PtPd<sub>4</sub>InGe (P4/mmm), Co<sub>Pt</sub>, 1/4 substitution by DFT-r2SCAN => a 4.024 Å, lattice parameter c 6.959 Å, average nearest-neighbor distance at the 12-coordinate dopant site 2.823 Å, volumetric strain based on volume per atom -0.415 %
HgZnS2 (Pmc21), Cd substituting for Hg, 12.5% Cd by DFT-HSE06 => a 3.979 Å, unit cell dimension b 6.962 Å, lattice parameter c 6.566 Å, average nearest-neighbor distance at the 4-coordinate dopant site 2.539 Å, volumetric strain based on volume per atom -0.097 %
ordered Mg<sub>0.5</sub>Zn<sub>0.5</sub>S<sub>0.75</sub>Se<sub>0.25</sub> (Pm), Te<sub>S</sub> (site 1 of 3), 1/12 substitution by DFT-HSE06 => a 6.531 Å, unit cell dimension b 4.010 Å, lattice parameter c 6.930 Å, average nearest-neighbor distance at the 4-coordinate dopant site 2.652 Å, volumetric strain based on volume per atom 2.427 %
Ir<sub>3</sub>Ni<sub>5</sub>Si<sub>8</sub> (Cm), Pt<sub>Ir</sub> (6-fold site), 1/6 substitution by DFT-r2SCAN => a 11.64 Å, unit cell dimension b 6.793 Å, lattice parameter c 5.236 Å, average nearest-neighbor distance at the 6-coordinate dopant site 2.456 Å, volumetric strain based on volume per atom 0.418 %
ordered ZrPdCuGa<sub>0.5</sub>In<sub>0.5</sub> (P-4m2) by DFT-r2SCAN => a 4.506 Å, lattice parameter c 6.474 Å, D<sub>calc</sub> 8.931 g cm⁻³, average nearest-neighbour interatomic distance 2.749 Å, mean separation ⟨d⟩ between indium and its 8 closest neighbors 2.826 Å
AgZn<sub>2</sub>GaSe<sub>4</sub> (Pm), Co<sub>Ga</sub>, 1/4 substitution by DFT-r2SCAN => a 6.737 Å, unit cell dimension b 3.968 Å, lattice parameter c 7.103 Å, average nearest-neighbor distance at the 4-coordinate dopant site 2.428 Å, volumetric strain based on volume per atom -1.039 %
ordered In<sub>0.75</sub>Ga<sub>0.25</sub>P (Pm), Ru<sub>Ga</sub>, 1/4 substitution by DFT-r2SCAN => a 6.682 Å, unit cell dimension b 4.108 Å, lattice parameter c 7.040 Å, average nearest-neighbor distance at the 4-coordinate dopant site 2.303 Å, volumetric strain based on volume per atom -0.662 %
ordered Hf<sub>3</sub>In<sub>0.75</sub>Ga<sub>0.25</sub> (P4/mmm) by DFT-r2SCAN => a 4.385 Å, lattice parameter c 17.52 Å
BaGaTaO5 (C2/c), Cl substituting for O (site 1 of 3), 1 in 20 by DFT-r2SCAN => a 7.110 Å, unit cell dimension b 9.480 Å, lattice parameter c 7.995 Å, average nearest-neighbor distance at the 2-coordinate dopant site 2.559 Å, volumetric strain based on volume per atom 4.409 %
Mg4Bi3 (I-43d) by DFT-r2SCAN => a 8.986 Å
Sr<sub>3</sub>MgO (Pm-3m) by DFT-r2SCAN => a 5.313 Å
In<sub>2</sub>AlAs<sub>3</sub> (Pm) by DFT-r2SCAN => a 7.303 Å, unit cell dimension b 4.213 Å, lattice parameter c 10.31 Å
MgNiP (P4/nmm), Al substituting for Mg, 1 in 16 by DFT-r2SCAN => a 3.784 Å, lattice parameter c 5.826 Å, average nearest-neighbor distance at the 9-coordinate dopant site 2.626 Å, volumetric strain based on volume per atom -0.498 %
Y<sub>2</sub>PtSi<sub>3</sub> (Fmmm) by DFT-r2SCAN => a 8.090 Å, unit cell dimension b 8.245 Å, lattice parameter c 14.03 Å
Pd<sub>2</sub>AuGa<sub>2</sub> (P4/mbm) by DFT-r2SCAN => a 7.119 Å, lattice parameter c 3.033 Å, D<sub>calc</sub> 11.86 g cm⁻³, average nearest-neighbour interatomic distance 2.599 Å, minimum distance between any two atoms 2.566 Å
TaNb2W2Si10 (Fmmm) by DFT-r2SCAN => a 4.597 Å, unit cell dimension b 8.014 Å, lattice parameter c 22.96 Å, D<sub>calc</sub> 7.972 g cm⁻³, average nearest-neighbour interatomic distance 2.641 Å, minimum distance between any two atoms 2.623 Å
ordered YSc<sub>1.5</sub>In<sub>1.5</sub>N<sub>4</sub> (Cmm2) by DFT-r2SCAN => a 6.648 Å, unit cell dimension b 9.241 Å, lattice parameter c 6.623 Å
InGa<sub>3</sub>Al<sub>2</sub>N<sub>6</sub> (C222), Ge<sub>Al</sub>, 1/4 substitution by DFT-r2SCAN => a 4.560 Å, unit cell dimension b 13.70 Å, lattice parameter c 4.569 Å, average nearest-neighbor distance at the 4-coordinate dopant site 1.919 Å, volumetric strain based on volume per atom 1.869 %
Zr<sub>2</sub>Zn<sub>3</sub>Al<sub>3</sub> (Pmmm) by DFT-r2SCAN => a 4.051 Å, unit cell dimension b 4.077 Å, lattice parameter c 8.047 Å
Zr<sub>3</sub>GeO<sub>8</sub> (I-42m), Ru<sub>Ge</sub>, 1/4 substitution by DFT-r2SCAN => a 5.026 Å, lattice parameter c 10.47 Å, average nearest-neighbor distance at the 4-coordinate dopant site 1.903 Å, volumetric strain based on volume per atom 0.257 %
Zr<sub>3</sub>Ni<sub>4</sub>Si<sub>4</sub> (Immm), Ti<sub>Zr</sub> (12-fold site), 1/9 substitution by DFT-r2SCAN => a 3.834 Å, unit cell dimension b 6.368 Å, lattice parameter c 12.62 Å, average nearest-neighbor distance at the 12-coordinate dopant site 2.748 Å, volumetric strain based on volume per atom -1.094 %
Ga2O3 (P63/mmc) by DFT-r2SCAN => a 3.156 Å, lattice parameter c 11.90 Å
Ba<sub>2</sub>RhAgN (P4/mmm) by DFT-r2SCAN => a 5.776 Å, lattice parameter c 3.796 Å, D<sub>calc</sub> 6.548 g cm⁻³, average nearest-neighbour interatomic distance 2.606 Å, mean separation ⟨d⟩ between silver and its 8 closest neighbors 3.456 Å
wurtzite MgTe (P63mc) by DFT-r2SCAN => a 4.577 Å, lattice parameter c 7.455 Å; vs lab value: a = 4.53, c = 7.406 Å (wurtzite, 300 K)
V<sub>3</sub>B<sub>2</sub> (P4/mbm), As<sub>V</sub> (12-fold site), 1/18 substitution by DFT-r2SCAN => a 5.700 Å, lattice parameter c 3.013 Å, average nearest-neighbor distance at the 12-coordinate dopant site 2.534 Å, volumetric strain based on volume per atom 0.197 %
V<sub>3</sub>C (Cmcm) by DFT-r2SCAN => a 2.979 Å, unit cell dimension b 8.471 Å, lattice parameter c 6.799 Å, D<sub>calc</sub> 6.382 g cm⁻³, average nearest-neighbour interatomic distance 2.182 Å, minimum distance between any two atoms 2.135 Å
TiV2MoO10 (P4) by DFT-r2SCAN => a 6.592 Å, lattice parameter c 4.125 Å
YAP (YAlO<sub>3</sub>), Pb<sub>Y</sub>, 1/8 substitution by DFT-r2SCAN => a 5.329 Å, unit cell dimension b 7.407 Å, lattice parameter c 5.199 Å, average nearest-neighbor distance at the 8-coordinate dopant site 2.484 Å, volumetric strain based on volume per atom 0.818 %
In<sub>2</sub>GaSe<sub>3</sub> (C2/m), Si<sub>Ga</sub>, 1/6 substitution by r2SCAN+D3(BJ) => a 11.33 Å, unit cell dimension b 3.990 Å, lattice parameter c 14.47 Å, average nearest-neighbor distance at the 4-coordinate dopant site 2.478 Å, volumetric strain based on volume per atom -1.495 %
Sc2Ir6B (Fm-3m), Nb substituting for Sc, 1 in 8 by DFT-r2SCAN => a 8.005 Å, average nearest-neighbor distance at the 12-coordinate dopant site 2.795 Å, volumetric strain based on volume per atom -0.235 %
ordered Ga<sub>0.75</sub>Al<sub>0.25</sub>As (P3m1) by DFT-r2SCAN => a 4.000 Å, lattice parameter c 13.17 Å
PoSe<sub>3</sub> (Im-3m), Ag<sub>Po</sub>, 1/16 substitution by DFT-r2SCAN (remark: doubtful: the cells may differ in a second way, such as a distortion that only some of them made, so their differences needn't come from the stated change) => a 5.923 Å, average nearest-neighbor distance at the 6-coordinate dopant site 2.744 Å, volumetric strain based on volume per atom 0.302 %